Computed values

| compound | symmetry | functional | mean electron mass [m_e] |
|---|---|---|---|
| Be3ZnSTeSe2 | Cm | PW91 | 0.30 |